Within DFT (r2SCAN), LaFeNiAs2 [I-4m2] is found to have a nearest neighbours (Fe–As) of 2.37 Å, a nearest neighbours (Ni–As) of 2.37 Å and a nearest neighbours (La–As) of 3.24 Å.